According to DFT-PBEsol, KTiTe2 (R3m) has an electronic density of states near the Fermi level (within about 0.2 eV) of 0.479 states/eV per atom, a Fermi-surface average of vF of 1.675 10⁵ m/s, a DOS spin polarization near EF of 55.02 %, a Voigt–Reuss–Hill shear modulus of 19.91 GPa, a Hill-averaged Young's modulus of 49.88 GPa and an elastic modulus C11 of 53.50 GPa.

According to r2SCAN+SOC, Ti3Mo4 (I4/mmm) has an electronic density of states near the Fermi level (within about 0.2 eV) of 0.998 states/eV per atom.

According to DFT-PBEsol, Co7CuNi2 (No. 156) (at 8 GPa) has an electronic density of states near the Fermi level (within about 0.2 eV) of 0.852 states/eV per atom, a DOS spin polarization near EF of -62.43 % and a largest local spin magnetic moment μ_spin of 1.561 μB.

At the DFT-HSE06 level, Hf3In (No. 194) shows an electronic density of states near the Fermi level (within about 0.2 eV) of 0.453 states/eV per atom.